{"compound": "MoWGeSi₃", "space_group": "P4mm, tetragonal", "system": "(001) biaxial strain, ε = +1%", "method": "DFT-r2SCAN", "lattice parameter along the a axis [Å]": 3.270, "lattice constant c [Å]": 7.882, "density ρ [g cm⁻³]": 8.604, "average nearest-neighbour interatomic distance [Å]": 2.582, "smallest first-neighbour distance of silicon [Å]": 2.548, "largest Si–ligand distance in the first coordination shell [Å]": 2.749}
{"compound": "ZnBeSeTe", "space_group": "P3m1, trigonal", "system": "(0001) biaxial strain, ε = +1.5%", "method": "DFT-PBEsol", "hole effective mass (harmonic mean over directions) [mₑ]": 0.293, "total energy per atom referenced to zero strain [meV atom⁻¹]": 3.372, "mean in-plane normal stress in the tension-positive convention [GPa]": 1.759}
{"compound": "NbYO₄", "space_group": "Imm2, orthorhombic", "method": "DFT-PBE", "formation energy [eV per atom]": -3.09}
{"compound": "ZrGeTe", "space_group": "P4/nmm, tetragonal", "system": "uniaxially strained by +1.2% along [001]", "method": "PET-OMat-S+D3(BJ) (machine-learned potential)", "lowest q = 0 optical phonon frequency ν_opt (minus sign if imaginary) [1/cm]": 99.17}